Calculated properties

hydrogen-terminated silicon (100)-(2×1) with one hydrogen atom at each end of every dimer, band of the C-C stretch of CH2 bonded to C and Si (mixed with the rock of CH3 bonded to C; C-C stretch of CH3 bonded to C; one mode per cell) at the reacting site after the step Si-H* + Si(nPr)(OMe)3 → Si-Si(nPr)(OMe)2* + MeOH, 1.2 nm² surface cell
functional: rev-vdW-DF2
remark: not checked against measurements; the product may have lower forms
integrated IR absorption intensity per cell, polarised along the surface normal: 1.3 km/mol

excess Ti atom in non-crystalline In$_2$O$_3$, defect charge +4, ensemble average over cells
functional: r2SCAN+rVV10 on r2SCAN geometries
remark: not checked against measurements; a learned potential made the glass; may be too low, as a lower state was found; a lower path may be missing
barrier to diffuse 10 Å from its lowest-energy site: 2.98 eV

single chromium adatom on a bare RuAl(110) surface
functional: RPBE
remark: the same calculation in r2SCAN+rVV10 missed its lab check on metal adatoms
adsorption energy relative to the free atom (negative = bound): -2.748 eV

fluorinated monoclinic HfO2(-111), with 18.3 F per nm², one impact of a neutral 25 eV Ar atom, incident at 55° from the normal, on a line that passes 1.85 Å from F 1.2 Å above the top and 0.91 Å from F 0.9 Å above the top, slab at 0 K, depths below the host's highest atom, negative above it
functional: r2SCAN molecular dynamics
remark: one trajectory, not a mean
distance of the incident particle from the nearest target atom 36.8 fs into the simulation: 2.05 angstrom
distance of the incident particle from the nearest target atom 42.9 fs into the simulation: 2.14 angstrom
distance of the incident particle from the nearest target atom 57.5 fs into the simulation: 2.02 angstrom
distance of the incident particle from the nearest target atom 66.9 fs into the simulation: 1.73 angstrom
distance of the incident particle from the nearest target atom 80.7 fs into the simulation: 2.41 angstrom
distance of the incident particle from the nearest target atom 130.1 fs into the simulation: 3.13 angstrom

HfSiO4 (I41/amd), Ag on Si's site
functional: hybrid DFT (HSE06)
remark: less sure for a partly filled d or f shell; the host's gap may be too narrow
ε(+/−) − E$_v$: 1.72 eV
E$_c$ − ε(+/−): 5.52 eV
ε(−/2−) − E$_v$: 3.05 eV
E$_c$ − ε(−/2−): 4.19 eV
ε(2−/3−) − E$_v$: 4.30 eV
E$_c$ − ε(2−/3−): 2.94 eV

substrate-free HfO$_2$ film 6 cation layers thick, cut parallel to the (-111) plane of the monoclinic P21/c crystal, 2 H$_2$O adsorbed on each face and 2 La for Hf with 1 V_O, all per 44 Å² cell, dopants in the first cation plane at a face
functional: LDA on r2SCAN+rVV10 geometries
remark: not checked against measurements; includes a lasting rearrangement of the host
solution energy (hexagonal La$_2$O$_3$ consumed, monoclinic HfO$_2$ formed): -0.233 eV per La

atomic H adsorbed on Ru(0001) precovered with 1.9 (MeCp) per nm², 1.59 nm² cell
functional: rev-vdW-DF2
Bader charge on the adsorbate (net): -0.28 e
adsorption-induced work function change: 0.03 eV
maximum harmonic vibrational wavenumber of the adsorbate: 1102 cm-1

(100) facet of HfF$_4$, ligand transfer F* + CH3COOH → CH3COO* + HF, which hands CH3COO to a top Hf atom (originally bonded to 6 F), 1.52 nm² supercell
functional: ωB97M-V//r2SCAN+rVV10
remark: r2SCAN+rVV10 missed its lab check on barriers; the product has a lower form
overall barrier height with desorption, max(E$_j$ − E$_i$) for state j after state i: 1.61 eV

Pd (palladium) (Fm-3m), P–vacancy complex, exposed to PH$_3$ and H$_2$ at 1 bar each, equilibrium vacancy population, compound formation suppressed
functional: PBEsol on rescaled r2SCAN geometries
remark: not checked against measurements; run without spin, though r2SCAN would give the crystal moments; beyond the dilute limit, so only a formal value
log₁₀ c$_{eq}$ (dissolved P atoms per host atom, T = 100 °C): 19.9
log₁₀ c$_{eq}$ (dissolved P atoms per host atom, T = 400 °C): 12.1
log₁₀ c$_{eq}$ (dissolved P atoms per host atom, T = 800 °C): 8.6

Si$_3$H$_8$* → SiH$_3$SiHSiH$_3$* + H* on the Si-terminated Mo$_3$Si(110) surface with 3.7 PF$_3$/nm² preadsorbed, supercell area of 1.35 nm²
functional: optB88-vdW//rev-vdW-DF2
remark: the same calculation in rev-vdW-DF2 missed its lab check on clean surfaces' barriers; the barrier may be too high, as the path starts above the reactants' lowest state; the layer rearranges into a higher form than its reference, and a lower one may exist
apparent activation energy relative to the gas-phase reactant: -0.38 eV
transition-state energy relative to that on the clean surface, both referenced to the gas phase: 1.08 eV

Al2O3 on GaN(0001), N atom (bonded to 1 N at 1.52 Å and 3 Ga at 2.02 to 2.10 Å; 1.6 Å from the defect's centre; 6.4 Å into the GaN from the interface at the N face (000-1) of GaN) at a Ga vacancy (charge +3; 6.1 Å into the GaN from the interface at the Ga face (0001) of GaN) in a stack
functional: r2SCAN ΔSCF on HSE06 geometries
remark: atoms' shifts narrowly missed their lab check; one small model of the interface; the glass has partly ordered; atoms move off their sites
N 1s chemical shift relative to the same atom in the absence of the defect: 2.10 eV

thermal ALD of Ni2Al3 on Al-terminated Ni2Al3(10-11) from Ni(PF3)4, then Al(N(CH3)2)3, then H2, doses: 10 Pa for 2 s then 100 Pa for 10 s then 100 Pa for 10 s, with 5 s purges
functional: a mean-field microkinetic model on r2SCAN+rVV10//rev-vdW-DF2 (worse than guessing on published processes)
remark: this model missed its lab check; no growth of Ni2Al3, with solid AlN favoured; that may be false, as this functional puts deposition too far uphill
net Al deposition per ALD cycle at 100 °C: 0.00 atoms/nm²
net Ni deposition per ALD cycle at 100 °C: 0.00 atoms/nm²

Ge–F bond-breaking reaction of Ge(OH)$_3$-F with H$_3$PO$_4$ in water, 3 extra explicit H2O, [etchant] = 1 M, associative pathway
functional: r2SCAN-D4/SMD//B3LYP-D4
remark: this method missed its lab check
G(adduct intermediate) − G(separated reactants) at 25 °C: -17.7 kJ mol⁻¹

boron-doped P6₃mc ZnO with 1.39% substitution on the zinc sublattice (5.9×10²⁰ dopant atoms/cm³), neutral dopants in a periodic supercell, undoped r2SCAN lattice parameters, without SOC
functional: DFT (r2SCAN)
remark: not checked against measurements
dopant-induced energy shift of the lowest-lying state split from the valence-band edge: -0.290 eV
spectral weight (SW) of the lowest of the levels split from the top of the valence band: 12 %
doping-induced shift of the second-lowest sublevel of the split valence band edge: 0.008 eV
spectral weight (SW) of the second lowest of the levels split from the top of the valence band: 81 %

Er:HfO$_2$ in the antipolar Pbca phase, 6.25 cation% Er, with compensating V_O on 1.56% of O sites, film constrained in plane to the (111) net of the polar phase, biaxially strained by -2%, own lowest-energy orientation, alloy modeled by one Hf$_{30}$Er$_2$O$_{63}$ SQS
functional: r2SCAN+rVV10
remark: not checked against measurements
pseudocubic short-axis length: 4.992 angstrom
intermediate axis length of the pseudocubic unit cell: 5.034 angstrom
pseudocubic long-axis length: 5.185 angstrom

gaseous Hacnac, name: 4-methylamino-3-penten-2-one
functional: binary-encounter-Bethe (BEB) theory on G0W0 levels//ωB97X-D3(BJ)
remark: this method missed its lab check
peak electron-impact TICS: 20.1 Å²

the reaction SiBrCH3* → CH3* + SiBr* on W(110)
functional: rev-vdW-DF2
remark: this method missed its lab check; the path may rise further; only an estimate, as no saddle converged
activation energy from the adsorbed reactant: 0.20 eV

MoC (molybdenum monocarbide) (P-6m2), In diffusion by exchange with a vacancy, substituting for Mo, as a complex with a vacant Mo site
functional: DFT (r2SCAN)
remark: not checked against measurements; the host rearranges differently round the pair and the lone vacancy
solute–vacancy binding enthalpy at 0 K (positive when the pair is bound): 0.84 eV

orthorhombic perovskite lead zirconate (Pbam), As dopant on an O site, 4e site, 2 Zr + 2 Pb neighbors, mean distance 2.33 Å
functional: DFT (r2SCAN)
remark: this charge state isn't settled
As–Zr nearest-neighbour bond length for charge -1: 2.54 angstrom
distance of the As atom from the lattice site, charge -1: 0.04 angstrom

unmodified NiAl (110) surface, ordered monolayer of the thiol C12H23F3S (R-SH → RS* + ½ H2, R = 12,12,12-trifluorododecyl), coverage 4.33 molecules nm⁻², 1 per surface cell
functional: rev-vdW-DF2
remark: this kind of calculation missed its lab check; such tilts were far too large
inclination of the molecular tails to the surface normal: 39 degrees

Mo-doped Zn$_2$SnO$_4$ (P$_{4122}$), 6.25% Mo_Zn, 1.5×10²¹ cm⁻³, periodic neutral impurity centers, 6 O in the first coordination shell, pristine r2SCAN lattice vectors, non-SOC calculation
functional: TASK on r2SCAN geometries
remark: not checked against measurements
E$_F$ relative to the CB edge (undoped host, rigid bands, equal number of added electrons): 1.286 eV
Fermi-level DOS of the undoped crystal in the rigid-band approximation (RBA) at the same electron density n: 2.3e+21 per eV per cm³

aqueous [WF5(H2O)]⁻, octahedral, triplet
functional: B3LYP-D4/C-PCM with no outer waters
length of the O–H bond to the most positive H atom: 0.973 angstrom
zero-point energy: 88.8 kJ mol⁻¹
coordination number of tungsten: 6

PtSi (platinum silicide) (Pnma), freestanding 1.45 nm thick membrane with (010) surface orientation, made, conduction along [100] at 300 K, 8 atomic planes thick
functional: PBEsol on rescaled r2SCAN geometries
remark: not checked against measurements
ballistic electrical conductance per unit width with a rigid -0.2 eV shift of the Fermi level: 7.60 G₀/nm
ballistic electrical conductance per unit width with a rigid -0.1 eV shift of the Fermi level: 7.67 G₀/nm
ballistic electrical conductance per unit width with a rigid +0.1 eV shift of the Fermi level: 7.91 G₀/nm
ballistic electrical conductance per unit width with a rigid +0.2 eV shift of the Fermi level: 6.90 G₀/nm

diamond (carbon), Al–H defect pair (Al$_\text{C}$–H$_\text{i}$), total spin moment of 1 μB in the -1 charge state and 0 μB in the -2 charge state
functional: HISS
remark: the pair isn't bound at some charges; this method missed its lab check
ε(−/2−) − E$_v$: 5.42 eV
E$_c$ − ε(−/2−): 0.60 eV

alpha-quartz silica (P3$_2$21), Mg–K defect pair (Mg$_\text{Si}$–K$_\text{i}$), charge 0, spin 1/2, about C1 symmetry, nucleus: O with 1 Si at 1.61 Å, 1 Mg at 2.03 Å and 1 K at 2.43 Å, 2.37 Å from the atom with the most spin
functional: hybrid DFT (HSE06)
remark: HSE06, which gave the structure, may spread the hole too far
atomic p spin population ρ$_p$ (PAW sphere): 0.293 electrons

unpassivated GaN(10-10) surface, etch step *GaBr + HBr(g) → *GaBr-Br + H (on 1 N), where Br is shared with Ga (HBr splitting its H-Br bond; once the site has reacted with 1 HBr), cell area 0.99 nm²
functional: RPBE//r2SCAN+rVV10
remark: not checked against measurements; other bonds change too; the product isn't quite the equation's
relative energy of the product (separated reactants = 0): -2.05 eV

ordered Hf$_{0.5}$Zr$_{0.5}$O$_2$ (Pc), W–H defect pair (W$_\text{Hf}$–H$_\text{i}$), polar orthorhombic phase, alternating Hf and Zr (001) layers, charge state -2, C1 symmetry
functional: DFT (r2SCAN)
bond length r(H–W) in the defect centre: 1.709 angstrom
total spin magnetic moment: 1 Bohr magnetons

gas-phase dissociation Ti(NHtBu)(OMe)3 → Ti(NHtBu)(OMe)2 + OCH3
functional: ωB97M-V//ωB97X-D3(BJ)
remark: not checked against measurements
BDE at 0 K: 3.91 eV

BH$_3$ adsorbed on Ir(111) with an Cl precoverage of 7.8 nm⁻², supercell area of 1.03 nm²
functional: r2SCAN+rVV10//rev-vdW-DF2
remark: the same calculation in rev-vdW-DF2 missed its lab check on clean surfaces; the layer rearranges into a higher form than its reference, and a lower one may exist; the search may have missed a lower arrangement of the layer
adsorption energy E$_{ads}$ (negative = bound): -2.07 eV
change in adsorption energy relative to the clean surface (positive = weaker binding): 1.15 eV

a 5-atom Mg cluster on Mo(110), lowest form found, unreacted with the surface
functional: RPBE
remark: the same calculation in r2SCAN+rVV10 missed its lab check; a larger cell may hold a lower, longer shape
adatom detachment energy (one atom, final state an isolated adatom): 0.20 eV

amorphous In-Ga-Zn oxide (In:Ga:Zn = 2:3:1), Ga atom (bonded to 5 O; 3.21 Å from the defect) at an O vacancy holding one H (charge +1; as H on metal; the missing O was bonded to 1 In and 2 Ga; nearest metals Ga at 1.8 Å, In at 1.9 Å, Ga at 2.8 Å, Ga at 3.3 Å and Ga at 3.4 Å)
functional: HSE06 on r2SCAN geometries
remark: such values missed their lab check; a learned potential made the glass; the sign means little, as η is near 1
gallium-71 quadrupolar coupling C_Q: 9.1 MHz

first-order saddle point on the gas-phase protolysis pathway from GeH$_2$Cl$_2$ + H$_2$ to GeH$_3$Cl + HCl, on the singlet potential energy surface
functional: ωB97X-D3(BJ)
breaking germanium–chlorine bond distance: 2.55 angstrom
MBO of the breaking Ge–Cl bond: 0.53
H–H distance of the bond being broken: 0.90 angstrom
Mayer bond order of the scissile H–H bond: 0.49
bond-forming Ge···H distance: 1.78 angstrom
Mayer bond order of the developing germanium–hydrogen bond: 0.40